First-principles data

[DFT-r2SCAN] m-HfO2, magnesium-carbon pair (Mg_Hf–C_O), q = +2, 3-fold coordinated O site, host O–Hf bond lengths 2.04–2.14 Å: Bader charge of Hf (one atom 3.0 Å from the defect's centre) = 2.58 e, Bader charge of O (one atom 3.1 Å from the defect's centre) = -1.31 e, Bader charge of O (one atom 3.2 Å from the defect's centre) = -1.30 e, Bader charge of Hf (one atom 3.3 Å from the defect's centre) = 2.61 e, Bader charge of O (one atom 3.3 Å from the defect's centre) = -1.38 e, Bader charge of Hf (one atom 3.4 Å from the defect's centre) = 2.67 e